Q: What does r²SCAN with HSE06 band edges give for a Hf self-interstitial in orthorhombic Er2HfS5 (space group Pnma, orthorhombic) (in the growth that favours it most) (remark: further charges may be stable)?
A: The ΔH_f (E_F = E_VBM + E_g/2) is 3.12 eV.

Q: What does r²SCAN with HSE06 band edges give for Ge on Sn's site in half-Heusler HfNiSn (space group F-43m) (in the growth that favours it most)?
A: The ΔH_f (E_F = E_VBM + E_g/2) is 0.22 eV.

Task: estimate the r²SCAN+rVV10 with HSE06 band edges result for Nb on Cu's site in Cu6NbVTe8 (space group P-42m) (site 2e at 0.5 0 0, in the growth that favours it most) (remark: further charges may be stable).
Answer: ΔH_f (E_F = E_VBM + E_g/2) 2.74 eV

Q: What does r²SCAN with HSE06 band edges give for a F substitutional on S in tetragonal CuIn2PS2 (space group I-4m2, tetragonal) (in the growth that favours it most) (remark: further charges may be stable)?
A: The ΔH_f (E_F = E_VBM + E_g/2) is 0.82 eV.

Q: What does r²SCAN with HSE06 band edges give for a Li substitutional on Ca in monoclinic lanthanum calcium oxoborate (space group Cm, monoclinic) (site 4b at 0.13 0.32 0.34, in the growth that favours it most) (remark: further charges may be stable)?
A: The ΔH_f (E_F = E_VBM + E_g/2) is -0.16 eV.

Q: What does r²SCAN with HSE06 band edges give for a Cu self-interstitial in monoclinic YCuSe2 (space group P2/m, monoclinic) (in the growth that favours it most)?
A: The ΔH_f (E_F = E_VBM + E_g/2) is 0.50 eV.

Task: estimate the r²SCAN with HSE06 band edges result for a F-on-O antisite in orthorhombic CaBiO(CO3)F (space group Pcca, orthorhombic) (site 4d at 0.25 0 0.0, in the growth that favours it most) (remark: The perfect crystal gains by a distortion that a defect or a carrier set off in another calculation, so it is probably unstable at 0 K, and these numbers are for the undistorted form).
Answer: ΔH_f (E_F = E_VBM + E_g/2) -0.30 eV

Task: estimate the r²SCAN+rVV10 with HSE06 band edges result for a F substitutional on S in stannite Ag2CdSnS4 (in the growth that favours it most).
Answer: ΔH_f (E_F = E_VBM + E_g/2) 1.01 eV

Task: estimate the r²SCAN+rVV10 with HSE06 band edges result for a Cr substitutional on In in tetragonal InAlSb2 (space group P-4m2, tetragonal) (in the growth that favours it most).
Answer: ΔH_f (E_F = E_VBM + E_g/2) 1.27 eV

Task: estimate the r²SCAN+rVV10 with HSE06 band edges result for an I substitutional on Se in trigonal AgScP2Se6 (space group P-31c, trigonal) (in the growth that favours it most) (remark: further charges may be stable).
Answer: ΔH_f (E_F = E_VBM + E_g/2) 1.87 eV

Q: What does r²SCAN with HSE06 band edges give for Y on La's site in cubic La2O3 (space group Ia-3) (site 8a at 0 0 0, in the growth that favours it most)?
A: The ΔH_f (E_F = E_VBM + E_g/2) is 0.26 eV.

Task: estimate the r²SCAN+rVV10 with HSE06 band edges result for Se vacancy in MgCdSe2 (space group R3m) (site 3a at 0 0 0.88, in the growth that favours it most).
Answer: ΔH_f (E_F = E_VBM + E_g/2) 1.59 eV